## Al1 B14 Li1 [Imma, no. 74]
DFT-r2SCAN results
conduction-band effective mass along a: 0.28 m0
electron effective mass along b: 0.43 m0
electron mass parallel to the c-axis: 0.93 m0